Computed values

When Si: the Si(001) surface with 3 N and 2 O added, structure aabd9c is calculated with PBEsol, the total energy change from the initial state is 0.78 eV.